First-principles data

LDA (VWN) run on NiTeS in P3m1, sheet, 4 layers finished: DOS near E_F (about ±0.2 eV) = 0.478 states/eV per atom
r2SCAN run on trigonal RbMgCrBr6 in P312, no. 149 finished: direction-averaged hole mass m_h (harmonic mean) = 3.512 m_0, maximum spin magnetic moment on a single atom = 2.967 μ_B
HSEsol run on pyrite-type palladium diselenide finished: DOS near E_F (about ±0.4 eV) = 0.436 states/eV per atom
r2SCAN run on trigonal Hf2Ni3CuAl2(11-20) surface in P3m1, no. 156, 8.2 Å thick layer finished: surface energy γ = 2.2 J/m2
r2SCAN run on InAlPSb in P3m1, Sn substituting for Sb (next to 1 Al and 3 In), 1 in 18 (remark: doubtful) finished: energy of substitution = 0.6 eV
PBEsol run on cubic RuFeAl2 in Fm-3m, no. 225 finished: Θ_D (elastic) = 542.6 K
HSE06 run on hexagonal K2AgCuTe2 in P-6m2, no. 187, point defect Sr_{K}, site fraction 1/8 finished: calculated max. energy gap near E_F = 1.179 eV, calculated E_gap (HOMO-LUMO) = 0.000 eV
r2SCAN run on rhombohedral LaPtPdIn in R3m, no. 160 finished: unit-cell parameter a = 4.643 angstrom, lattice constant c = 14.36 angstrom, density ρ = 10.32 g/cm^3, mean distance to the closest neighbouring atom = 2.828 angstrom, shortest interatomic distance d_min = 2.754 angstrom
r2SCAN run on triclinic MnIr2Ni6(001) surface in P-1, no. 2, 5.4 Å thick layer (remark: not the ground state) finished: vacuum work function = 4.4 eV
PBEsol run on hexagonal Mg2InN in P6_3/mmc, no. 194 finished: enthalpy of formation = -0.5 eV atom⁻¹
PET-OMat-S (machine-learned potential) run on monoclinic TaW2(001) surface in C2/m, no. 12, 12.1 Å thick layer finished: surface energy γ = 3.3 J/m2
PBEsol run on monoclinic SrAg6Zn6 in C2/m, no. 12, point defect Zn_{Ag}^{×} (site 2 of 3), 26-atom host supercell finished: DOS near E_F (about ±0.4 eV) = 0.317 states/eV per atom
WC run on monoclinic fergusonite lutetium orthoniobate, point defect Ca_{Lu}, site fraction 1/4 (remark: doubtful: it includes the strain energy of another functional's geometry) finished: energy of substitution = 3.7 eV
HISS run on tetragonal KBa4Bi3O in I4/mcm, no. 140 finished: calculated max. energy gap near E_F = 1.405 eV, calculated E_gap (HOMO-LUMO) = 1.405 eV
r2SCAN run on tetragonal Hg4SSe2Te in I-42m, no. 121, point defect Vac_{S}^{×}, relative to the pure elements, supercell of 32 atoms finished: formation enthalpy = 2.0 eV
PBEsol run on cubic CoCu2(111) surface in Fm-3m, no. 225, 6.3 Å thick layer finished: vacuum work function = 4.4 eV